{"formula": "(1 0 0)-oriented tetragonal WSi2 surface", "case": "d_slab = 4.8 Å", "xc": "WC", "remark": "doubtful: it includes the strain energy of another functional's geometry", "surface energy per unit area [J m⁻²]": 2.86}
{"formula": "In4Te2SeS", "sg": "Pm", "case": "sheet, 1 layer", "xc": "DFT-LDA", "directionally averaged hole effective mass (harmonic mean) [m0]": 0.245}